Calculated properties

crystal, space group, functional, result
GaSn3C3N, Pm, LDA, calculated smallest direct gap 1.158 eV
MgNi₃S₄, P4̄3m, PBEsol+DMFT, max. long-lived d moment (PM state) 0.204 μB; largest equal-time local magnetic moment of any d shell 1.109 μB; m*/m_band 1.508